Calculated properties

We ran PBEsol on a single Fe adatom on Ti(0001) (remark: the program warned about an electronic state; functionals disagree on its spin) and found that its nearest-neighbour distance to Ti at the saddle point for the most facile hop is 2.09 Å, its height h at the TS of the most favorable hop, above the top atom of the clean surface is 1.45 Å and its magnitude of the Hirshfeld atomic spin population N↑ − N↓ of the adatom at the easiest hop's saddle point is 0.10 μ_B.
We ran DD-PBE0 on HSE06 geometries on the Mg–O complex (Mg(C)–O(C)) in cubic diamond (carbon) (charge +1, spin 3/2, about Cs symmetry, nucleus: Mg with 1 O at 1.72 Å and 10 C at 1.87 to 2.58 Å, part of the defect, 2.35 Å from the atom with the most spin) (remark: the ground state is unsure) and found that its magnesium-25 quadrupole coupling constant eQV_zz/h is -22.8 MHz and its spin density integrated over the atom's Voronoi cell is 0.132 electrons.
We ran RPBE on r2SCAN geometries on vacancy-mediated Bi diffusion in trimolybdenum silicide (Mo₃Si) (#223) (substituting for Mo, as a complex with a vacant Mo site) (remark: the same calculation in r2SCAN missed its lab check; an upper bound) and found that its Q at fixed vacancy concentration is 1.35 eV.
When the elementary step Co(CO)₃(NO)* → Co(CO)₃* + NO* over the Si termination of CoSi₂(111) in the presence of preadsorbed cobalt (5.4 atoms/nm²) (cell cross-section 1.12 nm^2) is calculated with r2SCAN+rVV10//rev-vdW-DF2 (remark: the same calculation in rev-vdW-DF2 missed its lab check on clean surfaces' barriers; the clean surface's value is doubtful; it binds differently on the clean surface), the transition-state destabilisation relative to the clean surface, both energies referenced to the gas (positive = less stable) is -2.25 eV.
When an ordered monolayer of the thiol C4H10S (R-SH → RS* + H*, R = butyl, H* on a surface anion) on bare (10-10) surface of AlN (4.32 molecules per square nanometre, with 2 in the computational cell) is calculated with rev-vdW-DF2 (remark: not checked against measurements), the reaction energy per molecule relative to the uncoated surface and gas-phase molecules (negative = favorable) is -3.21 eV and the grafting energy per unit area from the vapour onto the ungrafted surface (negative = favourable) is -13.9 eV/nm².
When a Ga atom (neighbours O at 1.83, 1.84, 1.86 and 1.87 Å; nearest metal Ga at 3.06 Å; 2.59 Å from the defect) at interstitial H (charge 0; as unbonded H; nearest metals Zn at 2.4 Å, Ga at 2.6 Å, Ga at 2.7 Å, Ga at 2.7 Å and Ga at 2.8 Å) in amorphous Ga-Zn oxide (Ga:Zn = 5:1) is calculated with LAK on r2SCAN geometries (remark: a learned potential made the glass; the isotropic part lacks core polarization; this form is never the stable one in HSE06), the isotropic component of the ⁶⁹Ga hyperfine coupling tensor is -44.5 MHz, the principal value of A(⁶⁹Ga) with the smallest magnitude is -43.3 MHz, the gallium-69 principal hyperfine parameter A of intermediate magnitude is -44.6 MHz and the largest-magnitude principal component of the gallium-69 hyperfine interaction is -45.6 MHz.
We ran ωB97M-V with measured sublimation enthalpies on the reaction MoH2Cp2(g) + 6 O3(g) → Mo(s) + 8 CO2(g) + 2 CO(g) + 6 H2(g) (remark: this method missed its lab check) and found that its reaction enthalpy ΔH at T = 298 K is -48.39 eV.
When Sn(NMe2)4 adsorbed on fluorinated rutile SnO2(110), with 4.7 terminal F and 4.7 bridging F per nm² (adsorbed without dissociation, 0.78/nm²) is calculated with RPBE-D3//r2SCAN+rVV10 (remark: not checked against measurements; the gap nearly closes, so it's sensitive to the cell and method; depends on the slab's thickness; at best metastable, as a reacted form is lower in r2SCAN+rVV10), the adsorption energy E_ads (negative = exothermic) is -1.97 eV.
We ran r2SCAN+rVV10 on a shorted capacitor of polar (Pca21) Hf0.5Zr0.5O2 (001) between N-ended TiN(111) electrodes (8 cation planes thick, ordered alloy, rock-salt TiN strained to fit the film, abrupt single-domain model, polarization counted from cubic fluorite, with 1/2 O added and 1/2 H added for each outermost cation at its top interface, polarized toward the top interface, at the interface that the polarization points toward) (remark: not checked against measurements; an electrode reconstructed) and found that its furthest extent of the film's oxygen beyond its last cation layer towards the electrode is 1.28 Å.
We ran one-shot HSE06 on r2SCAN+rVV10 orbitals and geometries on a polar o-phase (Pca21) ZrO₂ (111) film with 6 layers of metal ions and vacuum on both sides (polar axis c, with 1 × (OH⁻ added on the positive face and H⁺ added on the negative face), doped with 1 Ge for Zr per 46 Å² cell, dopants in the outermost cation layer at the polarization's positive face) (remark: not checked against measurements; sensitive to the arrangement of H; the k-mesh can miss a band edge) and found that its ionization potential E_vac − E_VBM at the positively polarized surface is 7.21 eV, its E_vac − E_VBM at the negative polar surface is 7.06 eV, its χ (P⁺ surface) is 1.98 eV, its electron affinity (negative polarization face) is 1.82 eV and its calculated energy band gap (counting any surface states) is 5.24 eV.
We ran HSE06 on a near-interface In vacancy at Al₂O₃ on cation-terminated In₀.₅Ga₀.₅As(001) (9.3 Å into the In0.5Ga0.5As from interface 2, the lower cation-terminated (001) face of In0.5Ga0.5As against Al2O3, at a site bonded to 4 As) (remark: one site in one model; the defect moves or rebonds away from this site) and found that its total spin magnetisation in charge state +2 is 1 μ_B, its shortest As-As distance across the vacancy in charge state +2 is 2.49 Å and its largest local magnetic moment by Hirshfeld analysis, on In, charge state +2 is 0.39 μ_B.
When the Nb–vacancy complex (Nb(Zr)–V(O)) in monoclinic zirconia (charge 0, spin 1/2, on the O site with 4 Zr at a mean 2.21 Å, about C1 symmetry, nucleus: Zr with 6 O at 2.03 to 2.31 Å, 3.35 Å from the atom with the most spin) is calculated with HSE06 (remark: hardly checked against measurements for such a metal; the isotropic part is numerically unsure by about 3 MHz; the isotropic part lacks core polarization), the isotropic component of the ⁹¹Zr hyperfine tensor is 8.62 MHz.
We ran harmonic transition-state theory on optB88-vdW//rev-vdW-DF2 on the surface reaction RhF₆(ads) → RhF₅(ads) + F(ads) on Al/Rh-terminated RhAl(110) initially covered with C₂H₅ at 4.0 per nm² (cell cross-section 1.01 nm^2) (remark: the same calculation in rev-vdW-DF2 missed its lab check on clean surfaces' barriers; the layer rearranges into a higher form than its reference, and a lower one may exist; any barrier to entering the layer is left out; may be too fast, as any rise to the separated fragments isn't counted) and found that its common logarithm of the reaction probability per surface collision from the gas phase at 300 °C, layer blocking not included is 0.0.
We ran LDA on polar Pca2₁ Hf₀.₅Zr₀.₅O₂ with cation-site fractions of 12.5% La and 6.25% Mo (zero stress, single Hf₁₃Zr₁₃La₄Mo₂O₆₄ SQS, homogeneous polarization switching via the tetragonal phase) (remark: not checked against measurements) and found that its energy of the polarization-reversed state with respect to the starting state, for a fixed dopant arrangement is 1.6 meV per formula unit and its switched charge density along c divided by two (Ps) is 44.6 μC/cm2.
We ran LAK on r2SCAN geometries on an O atom (bonded to 1 In, 1 Ga and 1 Zn at 1.80 to 2.10 Å) (the higher in coupling of 2 such) in amorphous In-Ga-Zn oxide (In:Ga:Zn = 1:1:2) (defect-free, quenched sample 8) (remark: such values missed their lab check; a learned potential made the glass) and found that its oxygen-17 quadrupolar coupling C_Q is 4.22 MHz.
When one impact of a neutral 25 eV Xe atom on clean Si(100)-p(2×2) asymmetric-dimer surface after addition of 10.2 Cl/nm² (vertical incidence, aimed 0.1 Å from the highest Si, line passing 1.85 Å from an Cl at z = +1.0 Å and 0.10 Å from an Si at z = 0 (z up from the top), slab 0 K, at the projectile's peak force) is calculated with r2SCAN+rVV10 on r2SCAN geometries (remark: not checked against measurements; one trajectory, not a mean), the potential energy V (zero for the slab at rest with the projectile far away) is 9.75 eV.
When Ir on the Ga site in ZB gallium arsenide (total spin moment of 1 μB in the +1 charge state and 2 μB in the 0 charge state) is calculated with HISS (remark: the spin is unsure; this method missed its lab check), the donor level (0/+) above Ev is 0.54 eV and the donor ionization energy (0/+) is 1.18 eV.
When gaseous TeMe(NiPr2) (name: (diisopropylamido)(methyl)tellurium) is calculated with r2SCAN-D4//ωB97X-D3(BJ) (remark: not checked against measurements; the ion is at best metastable), the adiabatic ionisation energy is 6.65 eV.
We ran HSE06 on an O vacancy with added 2 H near the interface of monoclinic HfO2(001) on amorphous SiO2 (5.9 Å into the monoclinic HfO2 from interface 1) (remark: one site in one model; the passivant doesn't stay bonded at the defect; its depth differs with its charge; this method missed its lab check) and found that its Et − EV (+4/+2, m-HfO₂) is 1.71 eV.
We ran r2SCAN on the Al–O complex (Al(Si)–O(C)) in 4H-silicon carbide (#186) (most favourable atomic arrangement for each defect charge) (remark: not checked against measurements) and found that its relaxation volume at charge +1, Fermi level at the top of the valence band is 1.2 Å^3, its ΔV_rel (q = +1, EF = EC) is 1.5 Å^3, its dΔE_f/dε for (001) in-plane biaxial strain (positive in tension), q = +1, εF = 0 at the VBM is -74 meV/% and its strain sensitivity of the charged-state formation energy at the VBM, q = +1, uniaxial tensile stress along [100], signed per unit tensile strain is -29 meV/%.
We ran rev-vdW-DF2 on the reaction Ni(Me-amd)* → Ni* + Me-amd* on Si-terminated NiSi2(111) precovered with 15.6 Ni per nm² (1.15 nm² cell, Me-amd: N,N'-dimethylacetamidinate) (remark: this method puts whole depositions too far uphill) and found that its ΔrE for separately adsorbed species is 0.22 eV.
We ran PBEsol on rescaled r2SCAN geometries on an excess oxygen atom in a-W₄N (single cell, lowest-energy site, W neighbors at 2.07, 2.11, 2.11 and 2.23 Å, no ZPE) (remark: not checked against measurements; a most stable site has a host atom moved to another place, and a lower one may have been missed; a learned potential made the glass) and found that its E_sol (most stable site, per atom, vs. triplet O₂ gas) is -2.89 eV.
When the third transition state in the aqueous cleavage of the Si-Si bond of SiH(NH2)2-SiH3 (a cluster model of silicon-rich nitride) by F⁻ (3 further explicit waters, etchant at 1 mol/L, associative path; at this point: H transfer) is calculated with B3LYP-D4/C-PCM, the Si-Si bond distance (bond to the leaving group) is 4.641 Å and the magnitude of the unstable-mode frequency is 1334 1/cm.
We ran r2SCAN-D4//ωB97X-D3(BJ) on an intermediate of the gas-phase ligand exchange Ru(C2H5)Cp(CO)2 + Al(CH3)3 → Ru(C2H5)(CH3)(CO)2 + Al(CH3)2Cp (singlet, with both the old and the new bonds) (remark: not checked against measurements) and found that its ΔH_298 with respect to the isolated reactants is 39.7 kJ mol⁻¹.